Compound	Space group	System	Functional	Remark	Result
Ta	Im-3m, cubic	exchange of a solute Ir atom with a neighboring Ta vacancy, jump distance 2.86 Å, fractional displacement (0.5, 0.5, 0.5)	LAK + a wind-force scattering model	the same calculation in r2SCAN missed its lab check; its sign is often wrong in transition metals	wind effective charge–resistivity product K for current along the hop direction (negative if the atom is pushed with the electrons) 39 μΩ·cm
Pt2Si	I4/mmm	jump of one host Pt atom into a neighboring Pt vacancy, 2.79 Å jump with fractional vector -0.5, 0.5, 0	RPBE + a wind-force scattering model	the same calculation in r2SCAN missed its lab check; the scattering model may not suit this case; its sign is often wrong in transition metals; the jump passes through an intermediate minimum	wind effective charge–resistivity product K for current along the hop direction (negative if the atom is pushed with the electrons) -121 μΩ·cm
ZrSi	Cmcm, orthorhombic	exchange of a host Zr atom with a neighboring Zr vacancy, jump distance 3.44 Å, fractional displacement (0, 0.29, -0.5)	PBEsol + a wind-force scattering model	the same calculation in r2SCAN missed its lab check; the calculated sign isn't robust; its sign is often wrong in transition metals	wind effective charge–resistivity product K for current along the hop direction (negative if the atom is pushed with the electrons) -2 μΩ·cm
W	Im-3m, cubic	exchange of a solute Mg atom with a neighboring W vacancy, jump distance 2.74 Å, fractional displacement (0.5, 0.5, 0.5)	RPBE + a wind-force scattering model	the same calculation in r2SCAN missed its lab check; the calculated sign isn't robust; its sign is often wrong in transition metals	wind effective charge–resistivity product K for current along the hop direction (negative if the atom is pushed with the electrons) 4 μΩ·cm
Ru	P6_3/mmc, hexagonal	exchange of a solute Cr atom with a neighboring Ru vacancy, jump distance 2.64 Å, fractional displacement (0.33, 0.67, 0.5)	RPBE + a wind-force scattering model	the same calculation in r2SCAN missed its lab check; the functionals differ widely; its sign is often wrong in transition metals	wind effective charge–resistivity product K for current along the hop direction (negative if the atom is pushed with the electrons) 111 μΩ·cm
Au	Fm-3m	jump of one solute Ga atom into a neighboring Au vacancy, 2.92 Å jump with fractional vector 0, 0.5, 0.5	LAK + a wind-force scattering model	the same calculation in r2SCAN missed its lab check	wind effective charge–resistivity product K for current along the hop direction (negative if the atom is pushed with the electrons) -275 μΩ·cm
Ta2Si	I4/mcm	jump of one host Ta atom into a neighboring Ta vacancy, 2.85 Å jump with fractional vector 0.33, -0.33, 0	LAK + a wind-force scattering model	the same calculation in r2SCAN missed its lab check; its sign is often wrong in transition metals	wind effective charge–resistivity product K for current along the hop direction (negative if the atom is pushed with the electrons) 258 μΩ·cm
Al	Fm-3m, cubic	exchange of a solute Ge atom with a neighboring Al vacancy, jump distance 2.83 Å, fractional displacement (0, 0.5, 0.5)	r2SCAN + a wind-force scattering model	this method missed its lab check	wind effective charge–resistivity product K for current along the hop direction (negative if the atom is pushed with the electrons) -292 μΩ·cm
Mo5Si3	I4/mcm, tetragonal	exchange of a host Si atom with a neighboring Si vacancy, 8h → 4a diffusion path between silicon sites 3.79 Å apart, hop vector (-0.17, -0.33, 0.25) in lattice coordinates	r2SCAN + a wind-force scattering model	this method missed its lab check; its sign is often wrong in transition metals	wind effective charge–resistivity product K for current along the hop direction (negative if the atom is pushed with the electrons) 117 μΩ·cm
Rh2Si	Pnma, orthorhombic	exchange of a host Rh atom with a neighboring Rh vacancy, jump distance 2.8 Å, (Δx, Δy, Δz) = (-0.37, 0, 0.27) fractional, start: Rh on 4c, dNN(Rh-Si) = 2.47 Å, end: Rh on 4c, dNN(Rh-Si) = 2.39 Å	PBEsol + a wind-force scattering model	the same calculation in r2SCAN missed its lab check; its sign is often wrong in transition metals	wind effective charge–resistivity product K for current along the hop direction (negative if the atom is pushed with the electrons) -110 μΩ·cm
IrSi	Pnma, orthorhombic	exchange of a host Si atom with a neighboring Si vacancy, jump distance 3.27 Å, fractional displacement (0, -1, 0)	PBEsol + a wind-force scattering model	the same calculation in r2SCAN missed its lab check; the crystal distorts easily, so it may depend on the cell; may depend on the cell's size; its sign is often wrong in transition metals; the jump passes through an intermediate minimum	wind effective charge–resistivity product K for current along the hop direction (negative if the atom is pushed with the electrons) 467 μΩ·cm
Ni2Al3	P-3m1	jump of one host Ni atom into a neighboring Ni vacancy, 4.15 Å jump with fractional vector 0.33, 0.67, 0.71	r2SCAN + a wind-force scattering model	this method missed its lab check; its sign is often wrong in transition metals; the jump passes through an intermediate minimum	wind effective charge–resistivity product K for current along the hop direction (negative if the atom is pushed with the electrons) -294 μΩ·cm; product of resistivity and wind effective charge number, K, current along the c axis (negative if the atom is pushed with the electrons) -242 μΩ·cm; electromigration wind-force coefficient K, Z*_wind·ρ, current ⊥ c (negative when the force is along the electron flow) -409 μΩ·cm
Al2Y	Fd-3m, cubic	exchange of a host Al atom with a neighboring Al vacancy, jump distance 2.78 Å, fractional displacement (0, -0.25, 0.25)	r2SCAN + a wind-force scattering model	this method missed its lab check; its sign is often wrong in transition metals	wind effective charge–resistivity product K for current along the hop direction (negative if the atom is pushed with the electrons) -240 μΩ·cm
Ir	Fm-3m, cubic	exchange of a host Ir atom with a neighboring Ir vacancy, jump distance 2.72 Å, fractional displacement (0, 0.5, 0.5)	RPBE + a wind-force scattering model	the same calculation in r2SCAN missed its lab check; the calculated sign isn't robust; its sign is often wrong in transition metals	wind effective charge–resistivity product K for current along the hop direction (negative if the atom is pushed with the electrons) 23 μΩ·cm
Rh	Fm-3m, cubic	exchange of a solute Pt atom with a neighboring Rh vacancy, jump distance 2.69 Å, fractional displacement (0, 0.5, 0.5)	r2SCAN + a wind-force scattering model	this method missed its lab check; the calculated sign isn't robust; its sign is often wrong in transition metals	wind effective charge–resistivity product K for current along the hop direction (negative if the atom is pushed with the electrons) -19 μΩ·cm
Pt2Al3	P-3m1, trigonal	exchange of a host Pt atom with a neighboring Pt vacancy, jump distance 4.21 Å, fractional displacement (1, 1, 0)	RPBE + a wind-force scattering model	the same calculation in r2SCAN missed its lab check; its sign is often wrong in transition metals; the jump passes through an intermediate minimum	wind effective charge–resistivity product K for current along the hop direction (negative if the atom is pushed with the electrons) -457 μΩ·cm
Al3Ti	I4/mmm, tetragonal	exchange of a host Al atom with a neighboring Al vacancy, D0_22 phase, 2.87 Å hop of Al from Wyckoff position 2b to Wyckoff position 4d, jump vector (0, -0.5, -0.25) in fractional coordinates	r2SCAN + a wind-force scattering model	this method missed its lab check; the scattering model may not suit this case; its sign is often wrong in transition metals	wind effective charge–resistivity product K for current along the hop direction (negative if the atom is pushed with the electrons) -269 μΩ·cm; product of resistivity and wind effective charge number, K, current along the c axis (negative if the atom is pushed with the electrons) -272 μΩ·cm; electromigration wind-force coefficient K, Z*_wind·ρ, current ⊥ c (negative when the force is along the electron flow) -266 μΩ·cm
Al3Ni	Pnma, orthorhombic	exchange of a host Al atom with a neighboring Al vacancy, 2.73 Å hop between symmetry-equivalent 8d Al sites, vector (0.16, 0.11, 0.5) in fractional coordinates	RPBE + a wind-force scattering model	the same calculation in r2SCAN missed its lab check; the calculated sign isn't robust; its sign is often wrong in transition metals	wind effective charge–resistivity product K for current along the hop direction (negative if the atom is pushed with the electrons) -18 μΩ·cm
PtAl	P2_13, cubic	exchange of a host Pt atom with a neighboring Pt vacancy, jump distance 3.02 Å, fractional displacement (0.19, -0.31, 0.5)	r2SCAN + a wind-force scattering model	this method missed its lab check; its sign is often wrong in transition metals	wind effective charge–resistivity product K for current along the hop direction (negative if the atom is pushed with the electrons) -452 μΩ·cm
RuSi	Pm-3m, cubic	exchange of a host Ru atom with a neighboring Ru vacancy, jump distance 2.91 Å, fractional displacement (1, 0, 0)	LAK + a wind-force scattering model	the same calculation in r2SCAN missed its lab check; its sign is often wrong in transition metals	wind effective charge–resistivity product K for current along the hop direction (negative if the atom is pushed with the electrons) -419 μΩ·cm
LiAl	Fd-3m	jump of one host Al atom into a neighboring Al vacancy, 2.75 Å jump with fractional vector -0.25, 0.25, 0.25	LAK + a wind-force scattering model	the same calculation in r2SCAN missed its lab check; may be far off, as the crystal has few carriers	wind effective charge–resistivity product K for current along the hop direction (negative if the atom is pushed with the electrons) -350 μΩ·cm
Ni2Si	Pnma, orthorhombic	exchange of a host Si atom with a neighboring Si vacancy, jump distance 3.11 Å, fractional displacement (-0.5, 0, 0.27)	RPBE + a wind-force scattering model	the same calculation in r2SCAN missed its lab check; may depend on the cell's size; its sign is often wrong in transition metals	wind effective charge–resistivity product K for current along the hop direction (negative if the atom is pushed with the electrons) 113 μΩ·cm
Mo	Im-3m, cubic	exchange of a solute Ge atom with a neighboring Mo vacancy, jump distance 2.73 Å, fractional displacement (0.5, 0.5, 0.5)	r2SCAN + a wind-force scattering model	this method missed its lab check; its sign is often wrong in transition metals	wind effective charge–resistivity product K for current along the hop direction (negative if the atom is pushed with the electrons) 64 μΩ·cm
AuAl	P2_1/m, monoclinic	exchange of a host Al atom with a neighboring Al vacancy, atom moves 2.94 Å from the 2e aluminum site lying 2.59 Å from its nearest neighbor, gold, to a symmetry-related site, a shift of (-0.11, -0.5, 0.36) in direct coordinates, unit cell with β = 92°	LAK + a wind-force scattering model	the same calculation in r2SCAN missed its lab check	wind effective charge–resistivity product K for current along the hop direction (negative if the atom is pushed with the electrons) -87 μΩ·cm
ZrAl	Cmcm	jump of one host Zr atom into a neighboring Zr vacancy, 4.08 Å jump with fractional vector 0, 0.32, 0.5	PBEsol + a wind-force scattering model	the same calculation in r2SCAN missed its lab check; its sign is often wrong in transition metals	wind effective charge–resistivity product K for current along the hop direction (negative if the atom is pushed with the electrons) -171 μΩ·cm
Al5Mo	R-3c	jump of one host Al atom into a neighboring Al vacancy, 2.71 Å jump with fractional vector 0.34, 0, 0.08, from the 12c Al site to the 18e Al site	LAK + a wind-force scattering model	the same calculation in r2SCAN missed its lab check; the calculated sign isn't robust; its sign is often wrong in transition metals	wind effective charge–resistivity product K for current along the hop direction (negative if the atom is pushed with the electrons) -17 μΩ·cm
CaSi2	R-3m	jump of one host Si atom into a neighboring Si vacancy, 3.87 Å jump with fractional vector 0, 1, 0, from the 6c Si site whose nearest neighbor is Si at 2.38 Å to an equivalent one	PBEsol + a wind-force scattering model	the same calculation in r2SCAN missed its lab check; may be far off, as the crystal has few carriers; may depend on the cell's size; the calculated sign isn't robust	wind effective charge–resistivity product K for current along the hop direction (negative if the atom is pushed with the electrons) 3 μΩ·cm
HfSi	Pnma, orthorhombic	exchange of a host Si atom with a neighboring Si vacancy, jump distance 3.63 Å, fractional displacement (0.5, 0, -0.22)	PBEsol + a wind-force scattering model	the same calculation in r2SCAN missed its lab check; its sign is often wrong in transition metals	wind effective charge–resistivity product K for current along the hop direction (negative if the atom is pushed with the electrons) 91 μΩ·cm
Nb	Im-3m	jump of one solute Pt atom into a neighboring Nb vacancy, 2.86 Å jump with fractional vector 0.5, 0.5, 0.5	LAK + a wind-force scattering model	the same calculation in r2SCAN missed its lab check; its sign is often wrong in transition metals	wind effective charge–resistivity product K for current along the hop direction (negative if the atom is pushed with the electrons) 70 μΩ·cm
Pd2Al3	P-3m1, trigonal	exchange of a host Pd atom with a neighboring Pd vacancy, jump distance 4.3 Å, fractional displacement (0.33, 0.67, 0.69)	PBEsol + a wind-force scattering model	the same calculation in r2SCAN missed its lab check; its sign is often wrong in transition metals; the jump passes through an intermediate minimum	wind effective charge–resistivity product K for current along the hop direction (negative if the atom is pushed with the electrons) -240 μΩ·cm
Ni5Al3	Cmmm, orthorhombic	exchange of a host Al atom with a neighboring Al vacancy, Al(2b) → Al(4j) jump, 2.78 Å, fractional vector (0, -0.28, 0.5), a < b	RPBE + a wind-force scattering model	the same calculation in r2SCAN missed its lab check; the calculated sign isn't robust; its sign is often wrong in transition metals	wind effective charge–resistivity product K for current along the hop direction (negative if the atom is pushed with the electrons) 25 μΩ·cm
TiSi	Pnma, orthorhombic	exchange of a host Si atom with a neighboring Si vacancy, jump distance 3.42 Å, fractional displacement (0.5, 0, -0.21)	LAK + a wind-force scattering model	the same calculation in r2SCAN missed its lab check; may be far off, as the crystal has few carriers; its sign is often wrong in transition metals	wind effective charge–resistivity product K for current along the hop direction (negative if the atom is pushed with the electrons) 100 μΩ·cm